DFT results

formula & space group & case & method & result \\
\hline
ordered HgGe$_{0.5}$Si$_{0.5}$P$_{2}$ & I$\bar{4}$ & electrons as charge carriers & HSE06 + SOC & maximum S²σ/τ at room temperature for abs(S) ≥ 100 μV/K 4.8 ×10¹⁰ W/(m K² s); maximum S²σ/τ at 600 K for abs(S) ≥ 100 μV/K 17 ×10¹⁰ W/(m K² s); maximum S²σ/τ at 900 K for abs(S) ≥ 100 μV/K 47 ×10¹⁰ W/(m K² s) \\
SnSbBS4 & P21 & holes & r2SCAN + SOC & highest power factor normalised by the relaxation time at room temperature 7.6 ×10¹⁰ W/(m K² s); highest power factor normalised by the relaxation time at 600 K 15 ×10¹⁰ W/(m K² s); highest power factor normalised by the relaxation time at 900 K 21 ×10¹⁰ W/(m K² s) \\